First-principles data

r2SCAN+D3(BJ) run on C20H16Br2 [P-1], biaxially strained by -0.75% in the (001) plane finished: conduction-band effective mass = 1.48 m0
hybrid DFT (HSE06) run on Mg2Hg3ZnS6 [P3m1], P = 1 GPa finished: conduction-band effective mass = 0.16 m0
DFT (PBEsol) run on Ga2Al3P5 [R3m] finished: conduction-band effective mass = 0.34 m0
DFT (PBEsol) run on Ba2GaTaO6 [Fm-3m] (remark: doubtful) finished: conduction-band effective mass = 1.14 m0
DFT (PBEsol) run on La2FeAlO6 [C2/m] (remark: doubtful) finished: conduction-band effective mass = 1.97 m0
rev-vdW-DF2 run on SrGaSiH [P3m1], +1.2% biaxial strain in the (10-10) plane finished: conduction-band effective mass = 0.27 m0
DFT (r2SCAN) run on Al4B3P3As4 [R3m], uniaxial strain ε = +1.5% along [0001] finished: conduction-band effective mass = 0.32 m0
DFT-LDA run on Cd5SeTe4 [I-4] finished: conduction-band effective mass = 0.04 m0
vdW-DF run on HfO2 [Pa-3] finished: conduction-band effective mass = 0.67 m0
DFT (PBEsol) run on GeIn2Te4 [I-4] finished: conduction-band effective mass = 0.25 m0
r2SCAN+rVV10 run on Pb2CaB6O12 [R-3], biaxially strained by -1.5% in the (0001) plane finished: conduction-band effective mass = 2.08 m0
HSE06+D3 run on In2GaSe2S [P3m1], at 0.5 GPa finished: conduction-band effective mass = 0.15 m0